Simulation summary

R3m GeTe(11-20) on Pnma BaBr2(100) by r2SCAN+rVV10 with HSE06 band edges → valence band step from the substrate to the film 3.19 eV, conduction band step from the substrate to the film -1.30 eV